Computed values

| Compound | System | Method | Remark | Result |
|---|---|---|---|---|
| atomic O on the Ni-terminated δ-Ni2Si(100) surface | axes b < a < c, the most weakly bound atom of an adsorbed layer of 5.7 O atoms/nm² (3 per cell), with the others left on the surface, most stable site | rev-vdW-DF2 | metastable, as a structure with a displaced host atom lies lower | largest shift in a host atom's position caused by all oxygen atoms in the cell 0.50 angstrom; elastic energy stored in the cell's host lattice by all its oxygen atoms 0.68 eV |
| activated complex for hydrogen diffusion into the (111) face of rhodium | 14.2 at./nm² of adsorbed H (8 per simulation cell), path linking the weakest-bound atom's most stable surface and subsurface (to 2.15 Å depth) sites, others as surface spectators | rev-vdW-DF2 | - | largest shift in a host atom's position caused by all hydrogen atoms in the cell 0.12 angstrom; elastic energy stored in the cell's host lattice by all its hydrogen atoms 0.27 eV |